compound & system & functional & remark & result \\
\hline
palladium at the Σ17 (530)[001] symmetric tilt boundary of bcc Mo & A = 0.87 nm² per solute & r2SCAN & not checked against measurements & free-surface segregation energy from a substitutional site in bulk Mo (negative if bound) (solute at its most stable site on either fracture surface) -2.00 eV \\
interfacial Y at coincident Mo(110)/TiN(001) & A = 0.84 nm² per solute, coincidence lattice of 12:10 surface meshes, azimuthal rotation 26.2°, TiN strained by -1.9% and -4.1% & r2SCAN & not checked against measurements; an idealized interface, with no sites tried inside the TiN; the fracture surfaces are metastable & free-surface segregation energy from a substitutional site in bulk Mo (negative if bound) (solute on the TiN fracture surface) 0.19 eV \\
ruthenium at the coincidence-lattice interface of molybdenum (110) with the tantalum-terminated (0001) face of WC-type TaN & A = 1.05 nm² per solute, coincidence lattice of 15:14 surface meshes, azimuthal rotation 0.4°, TaN strained by 1.4% and -0.7% & r2SCAN & not checked against measurements; an idealized interface, with no sites tried inside the TaN; the host has moments that may be an artifact & free-surface segregation energy from a substitutional site in bulk Mo (negative if bound) (solute on the TaN fracture surface) -1.04 eV \\
Fe segregant at the coincidence interface between Mo(110) and β-Si$_3$N$_4$(0001) & A = 1.05 nm² per solute, coincidence lattice of 15:2 surface meshes, azimuthal rotation 19.5°, Si$_3$N$_4$ strained by 3.6% and 1.5% & r2SCAN & not checked against measurements; an idealized interface, with no sites tried inside the Si3N4; the fracture surfaces are metastable & free-surface segregation energy from a substitutional site in bulk Mo (negative if bound) (solute on the Mo fracture surface) -0.41 eV \\